Simulation summary

Crystal	Symmetry	System	Method	Remark	Result	experimental value
SnHg2Cl6	R-3, No. 148	-	r2SCAN+rVV10	-	calculated band gap Eg 3.0 eV	-
TcNbTe	F-43m, No. 216	element: Te	PBEsol, harmonic	-	minimum PBEsol ω_opt at Γ (< 0 if imaginary) 177 cm-1; highest zone-centre vibrational frequency in PBEsol neglecting LO–TO splitting 228 cm-1; lowest cell-doubling zone-boundary phonon frequency from PBEsol (imaginary frequencies given as negative) 103 cm-1; PBEsol frequency of the most unstable phonon mode (negative, or 0 if no mode is unstable) 0 cm-1; maximum phonon frequency (PBEsol) 269 cm-1; PBEsol mean phonon frequency ⟨ω⟩ 180 cm-1	-
Li3SbS4	Pmn21, No. 31	-	r2SCAN	-	electronic part of the relative permittivity (εel) 4.12; lowest zone-centre optical mode frequency 59 cm-1; highest zone-centre vibrational frequency including the LO shift 438 cm-1; mean wavenumber of the polar vibrational modes 304 cm-1	-
KSbS2	C2/c, No. 15	-	an independent-particle absorption spectrum (r2SCAN, shifted to HSE06's gap)	-	independent-particle electronic dielectric constant 5.59; Δn(ω→0) in the IPA 0.563; index of refraction n(λ → ∞) at the independent-particle level 2.37; polarization-dependent absorption edge shift 0.53 eV; calculated absorption onset offset E_onset − Eg 0.19 eV	-
Ni2P	Fm-3m, No. 225	-	PBEsol	-	calculated density 7.07 g/cm^3; density of states at the Fermi level 0.78 per eV per atom	Ni2P (P-62m): density = 7.33 g/cm³ (300 K)
ZnMgSrTe	F-43m, No. 216	-	r2SCAN+rVV10	-	formation energy per atom -0.4 eV/atom	-
CdCaLi	Pnma, No. 62	-	r2SCAN	-	spectral bandwidth of optical hyperbolicity 0.00 eV; CIELAB chroma 2; color coordinate L* 92; CIE a* -1; yellowness (b*) 2; smallest principal value of ħω_p 3.82 eV	-
Ba3Sc2O5Te	P4/mmm	-	r2SCAN	or more	mh* along the heaviest direction 50 m₀	-